crystal & symmetry & theory & remark & formation energy [eV atom⁻¹] \\
\hline
rhombohedral Ga$_3$MgNi$_4$ & No. 166 & SevenNet-l3i5 (machine-learned potential) & - & -0.4 \\
TiCrIrZn & F-43m & HSE & doubtful: it includes the strain energy of another functional's geometry & -0.6 \\
tetragonal AgAu$_4$Nb & No. 123 & GGA-PBEsol & - & -0.1 \\
orthorhombic ordered AgCl$_{0.5}$Br$_{0.5}$ & No. 42 & MACE-MPA-0 (machine-learned potential) & - & -0.5 \\